{"compound": "surface reaction Al(N(CH3)2)2Cl(ads) → Al(N(CH3)2)2(ads) + Cl(ads) on RuAl(100) with Al termination", "method": "rev-vdW-DF2", "d(Al–Cl) at the transition state for the bond being cleaved [Å]": 3.69, "imaginary frequency of the transition state (magnitude, rigid slab) [1/cm]": 57, "net Bader charge on the adsorbate in the activated complex [e]": -0.68, "zero-point vibrational energy correction to the forward reaction barrier [eV]": -0.04}
{"compound": "Al(CH3)Cl2(a) → Al(CH3)Cl(a) + Cl(a) on the Cu(111) facet", "method": "rev-vdW-DF2", "d(Al–Cl) at the transition state for the bond being cleaved [Å]": 3.52, "imaginary frequency of the transition state (magnitude, rigid slab) [1/cm]": 55, "net Bader charge on the adsorbate in the activated complex [e]": -0.07, "zero-point vibrational energy correction to the forward reaction barrier [eV]": -0.02}
{"compound": "Al(CH3)Cl2(ads) → Al(CH3)Cl(ads) + Cl(ads) on CoAl(110) with mixed Al/Co termination", "method": "rev-vdW-DF2", "remark": "the saddle is mainly another motion than the bond's breaking", "d(Al–Cl) at the transition state for the bond being cleaved [Å]": 2.34, "imaginary frequency of the transition state (magnitude, rigid slab) [1/cm]": 11, "net Bader charge on the adsorbate in the activated complex [e]": -0.10, "zero-point vibrational energy correction to the forward reaction barrier [eV]": -0.01}
{"compound": "elementary step AlBrCl2* → AlBrCl* + Cl* on the Al-terminated (110) surface of γ-TiAl", "method": "rev-vdW-DF2", "d(Al–Cl) at the transition state for the bond being cleaved [Å]": 3.14, "imaginary frequency of the transition state (magnitude, rigid slab) [1/cm]": 66, "net Bader charge on the adsorbate in the activated complex [e]": -1.54, "zero-point vibrational energy correction to the forward reaction barrier [eV]": -0.01}
{"compound": "reaction Al(N(CH3)2)Cl* → Al(N(CH3)2)* + Cl* on Al-terminated θ-CuAl2(001)", "method": "rev-vdW-DF2", "remark": "the surface itself rearranges", "d(Al–Cl) at the transition state for the bond being cleaved [Å]": 4.05, "imaginary frequency of the transition state (magnitude, rigid slab) [1/cm]": 58, "zero-point vibrational energy correction to the forward reaction barrier [eV]": -0.02}